Crystal & System & Theory & Remark & Smallest-magnitude principal value of the ¹⁴N hyperfine tensor [MHz] & ¹⁴N HFC principal value Aii (second largest in magnitude) [MHz] & A(¹⁴N) principal value (largest in magnitude) [MHz] & Core-polarization contribution to the ¹⁴N isotropic hyperfine coupling constant [MHz] \\
\hline
sinoite (Si2N2O) & H–P complex (H_i–P_Si), charge +1, spin 1/2, about C1 symmetry, nucleus: N with 3 Si at 1.71 to 1.74 Å, 2.54 Å from the atom with the most spin & hybrid DFT (HSE06) & this charge is never the stable one & 4.29 & 4.30 & 10.2 & -1.68 \\
alpha-GaN & Cu replacing Ga, charge +1, spin 3/2, about C3v symmetry, nucleus: N with 1 Cu at 1.96 Å and 3 Ga at 1.97 Å, 1.96 Å from the atom with the most spin & hybrid DFT (HSE06) & - & 4.73 & 4.73 & 20.9 & -7.27 \\